Si₅C₃Ge₂ in R3m, no. 160, at 10 GPa by PBEsol => lattice constant a 2.978 Å, lattice constant c 49.26 Å, density 4.238 g/cm³, mean distance to the nearest neighbour 2.030 Å, shortest distance from Ge to its first shell of neighbours 2.393 Å, longest distance from Ge to its first shell of neighbours 2.978 Å
IrAg₂CuAl₂ in P4̄m2, no. 115, at 16 GPa by PBEsol => lattice constant a 4.191 Å, lattice constant c 5.362 Å, density 9.264 g/cm³, mean distance to the nearest neighbour 2.412 Å, shortest distance from Ag to its first shell of neighbours 2.390 Å, longest distance from Ag to its first shell of neighbours 2.767 Å